Calculations on Cu_Zr⁰ in ZrTiCu₂Si₄ [No. 99] (32-atom supercell) with HSE yield a density of states N(E) averaged over approximately EF ± 0.4 eV of 0.276 states/eV per atom.
With BEEF-vdW, we obtain for MgLa₂CoC [No. 123] a density of states N(E) averaged over approximately EF ± 0.4 eV of 0.723 states/eV per atom.